Simulation summary

We ran r2SCAN+rVV10 on HgCd3Te2Se2 (Pmn21) and found that its formation energy from the elements is -0.50 eV atom⁻¹. We ran the study of doping limits (r2SCAN, against HSE06's band edges) on zinc-blende BeS (F-43m, no. 216) and found that its CBM energy minus n-type Fermi-level pinning energy is 0.08 eV. We ran r2SCAN+rVV10 on LiTlBa₂Mg₄W₂O₈(PO₄)₄ (C2, no. 5) and found that its E_hull (compound itself excluded from the hull) is 50 meV/atom. When Cs₂Pd₃Te₄ (Fmmm, no. 69) is calculated with DD-RSH-CAM with spin-orbit coupling, the computed minimum direct energy gap less the fundamental gap with the dielectric-dependent range-separated hybrid DD-RSH-CAM is 0.24 eV. When Sc₁₇Ti₄Ta₄C₂₁ (P-1, no. 2) is calculated with DFT (r2SCAN), the mass density is 5.26 g/cm3, the E_hull (compound itself excluded from the hull) is 24 meV/atom and the cohesive energy E_c is 6.80 eV atom⁻¹. We ran r2SCAN+rVV10 on CsKPbSnBr2Cl4 (P-1) and found that its formation energy from the elements is -1.61 eV atom⁻¹. When the (101) Zr₁₂Ni₁₃Si₁₁ surface (Pm, no. 6) (spin polarisation off) is calculated with DFT (r2SCAN), the surface energy per unit area is 2.03 J m⁻². We ran DFT (r2SCAN) on the (0001) surface of Ru3Pt2 (R-3m) and found that its surface energy per unit area is 1.31 J m⁻². When the (100) AgBiS₂ surface (Fd-3m, no. 227) is calculated with the study of adsorption in HSE06+D4 (starting from r2SCAN+rVV10's structures), the energy of adsorption of oxygen from D4-corrected HSE06 is 1.95 eV, the energy of adsorption of sulfur from D4-corrected HSE06 is 0.46 eV and the HSE06+D4 adsorption energy difference (O minus S) is 1.49 eV. We ran r2SCAN+U on Ni₂₃RuO₂₄ (P-3m1, no. 164) and found that its net magnetization is 0.04 μB per atom. We ran DFT (r2SCAN) on Li₄PtAg₃AuSn₃ (P3m1, no. 156) and found that its mass density is 8.84 g/cm3, its cohesive energy E_c is 3.20 eV atom⁻¹ and its total density of states (TDOS) at E_F is 0.259 per eV per atom. When the (02-21) Ni(NO₃)₂ surface (R-3, no. 148) is calculated with r2SCAN+U+rVV10, the valence band maximum below the vacuum level is 7.92 eV. When MgZnAs2 (Pca21) is calculated with HSE06 with spin-orbit coupling, the HSE06 direct–fundamental gap difference including SOC is 0.00 eV and the decrease in the HSE06 bandgap on including SOC is 0.01 eV. We ran r2SCAN+D4 on the (001) surface of UVO₃(AsO₄)(SeO₄) (P-1, no. 2) and found that its surface energy per unit area is 0.17 J m⁻². We ran DFT (r2SCAN) on Cs₂SrTaO₄F (Cmcm, no. 63) and found that its mass density is 5.36 g/cm3 and its cohesive energy E_c is 5.56 eV atom⁻¹. When Li₄Sr₄Sb₃As (Pmc2₁, no. 26) is calculated with DFT (r2SCAN), the V/N is 26.5 Å³/atom. We ran DFT (r2SCAN) on Zr2RuPd2Bi2 (I4/mmm) and found that its V/N is 21.6 Å³/atom. We ran DFT (r2SCAN) on LaNbO₄ (Cmc2₁, no. 36) and found that its net magnetization is 0.00 μB per atom. We ran DFT (r2SCAN) on HfMn₂₆Co₂₇ (Pm-3m, no. 221) and found that its modulus of rigidity (G) is 113 GPa and its Young's modulus is 285 GPa. When K₂As₃ (Fddd, no. 70) is calculated with DFT (r2SCAN), the formation energy from the elements is -0.54 eV atom⁻¹. When CuCrO₄ (P-1, no. 2) is calculated with r2SCAN+U+rVV10, the V/N is 12.2 Å³/atom. We ran DFT (r2SCAN) on the (010) PdB surface (Cmcm, no. 63) and found that its surface energy per unit area is 1.59 J m⁻². We ran DFT (r2SCAN) on ZnNi₂In₂Rh₂SnO₁₂ (R3, no. 146) and found that its net magnetization is 0.10 μB per atom. When Ba₄AgTa₃O₁₂ (R-3, no. 148) is calculated with DFT (r2SCAN), the mass density is 7.87 g/cm3, the E_hull (compound itself excluded from the hull) is 22 meV/atom and the cohesive energy E_c is 6.50 eV atom⁻¹.